Simulation summary

formula & space group & system & functional & remark & result \\
\hline
Mn3SnC & #221 & - & r2SCAN+DMFT at 600 K with a fixed double counting & - & relative change in resistivity for a tenfold reduction in the assumed scattering rate 0.00 %; paramagnetic PF (DMFT, 600 K) 0.1 μW/(cm K²); electronic thermal conductivity κe in the paramagnetic state at 600 K from DMFT 6.5 W/m·K \\
Heusler Ru2NbAl & - & - & r2SCAN & - & shear modulus 135 GPa; Young's modulus (Y) 342 GPa \\
CrHf4N5 & #166 & - & r2SCAN & - & energy width of the hyperbolic regime 0.00 eV; CIELAB chroma 30; L* value 91; a* (+ red, − green) -5; b* 29.3; minimum plasma energy over polarizations 5.92 eV \\
ordered PbSe0.5S0.5 & #166 & - & perturbation theory (r2SCAN) & - & electronic relative permittivity εel provided to AMSET 15.9 \\
Ba3Al3P5 & #167 & - & HSE06 & - & calculated minimum direct energy gap 2.20 eV \\
Y2Ni4AlSi3 & P-4m2 & - & PBEsol & - & mean atomic volume 14.8 Å^3/atom \\
ullmannite-type BiIrTe & - & - & perturbation theory (r2SCAN) & - & electronic relative permittivity εel provided to AMSET 23.4 \\
CuAu-type NiPt & - & (201) facet & r2SCAN+rVV10 & - & WF 4.86 eV \\
MgNi4O8 & #166 & temperature: 300, grain: 1 & r2SCAN+U & without scattering by spins & r2SCAN+U Boltzmann-transport lattice thermal conductivity κl along the highest-κ direction at 300 K 44.37 W/m·K; directionally averaged isotopically pure lattice thermal conductivity κ_lat at 300 K from the Boltzmann transport equation with r²SCAN+U 34.13 W/m·K; κph,a (300 K, r2SCAN+U BTE) 44.37 W/m·K; lattice thermal conductivity along the b axis at 300 K (BTE, r2SCAN+U) 44.37 W/m·K; c-axis lattice thermal conductivity at 300 K from the Boltzmann transport equation with r2SCAN+U 9.66 W/m·K \\
orthorhombic indium monosulfide & #58 & - & r2SCAN & - & TDDFT absorption depth at 30.4 nm 34.3 nm; TDDFT absorption depth at 58.4 nm 17.8 nm; 30.4 nm reflectivity calculated with time-dependent DFT 0.17 %; 58.4 nm reflectivity calculated with time-dependent DFT 4.2 % \\
orthorhombic barium disilicide & - & - & r2SCAN & - & Debye average elastic wave velocity (vm) 2.64 km/s; max. P-wave velocity VP over all directions 4.27 km/s; slowest speed of sound in any crystal direction 2.07 km/s; polycrystalline specific acoustic impedance ρv_L 14.9 MRayl; Cahill minimum thermal conductivity κ_min at 300 K 0.49 W/m·K \\
Ti4MoRe5 & #123 & - & r2SCAN & - & E_f -0.40 eV atom⁻¹ \\